monoclinic Lu4S5O (C2) by r2SCAN => S–neighbour distance averaged over the 4 closest atoms 2.682 Å, O–neighbour distance averaged over the 4 closest atoms 2.338 Å
monoclinic Zn2Mg5O7 (C2/m), neutral O monovacancy (V_O) (next to 4 Mg and 2 Zn), 56-atom simulation cell, with respect to the elemental phases by vdW-DF-cx (remark: doubtful: it includes the strain energy of another functional's geometry) => energy of formation 6.09 eV
hexagonal MoWSe2Te2 (P-6m2), As on the Se site (As_Se), 1 in every 8 substituted by PBE+D3(BJ) => lattice parameter along the a axis 3.395 Å, c-axis length 12.92 Å, average distance from the impurity site to the 3 nearest atoms 2.548 Å, ΔV/V (per-atom volumes) -1.234 %
low cristobalite (SiO2), neutral Si monovacancy (V_Si), 24-atom supercell by PBE (remark: doubtful) => largest single-site spin moment (m_max) 0.560 Bohr magnetons
cubic AlCo4SiO8 (F-43m) by PBE => formation energy per atom -1.52 eV/atom
In3Ga2P2As3 (R3m), (11-20) surface, 4.2 Å film by PBE => surface energy per unit area 0.38 J m⁻²
orthorhombic ordered Hf0.5Ti0.5Si2 (F222), Mg on the Ti site (Mg_Ti), 1 in every 6 substituted by RPBE => electronic density of states near the Fermi level (within about 0.4 eV) 0.360 states/eV per atom
Tl2CdSnTe4 (I-42m), (100) surface, 4.3 Å film by PBE0@PBE => calculated band-gap energy 1.87 eV